Formula; Symmetry; Theory; ρ [g cm⁻³]; Mean nearest-neighbour (NN) spacing [Å]; Unit cell dimension a [Å]; b [Å]; Cell length c [Å]; Lattice parameter β (conventional cell) [degrees]
Sc4O3Te3; P2/m; DFT (PBE); 5.259; 2.410; 7.529; 3.450; 7.870; 109.4